Calculated properties

formula  case  functional  remark  result
amorphous HfO2 with 6.7 OH groups/nm²  C atom (in C11H24HfN3; bonded to 3 H and N; one of 6 alike) of reacted HfCp(NMe2)3 (split into C9H17HfN2 (on O) and C2H7N (with H from the slab, with no bond to the surface)), adsorption density 0.84 nm⁻²  PBEsol ΔSCF on r2SCAN+rVV10 geometries  its lab check passed, but had no case like this; one small patch, and a learned potential made the glass; other products may be lower  C 1s XPS peak position on a binding-energy scale zeroed at the adsorbate-free surface's vacuum level and calibrated with one measured line 289.30 eV
splitting of chemisorbed SiFI3 into adsorbed SiFI2 and an iodine adatom on Si-terminated CoSi2(111)  -  rev-vdW-DF2  not checked against measurements  reaction energy E_rxn, non-interacting separate adsorbates -1.37 eV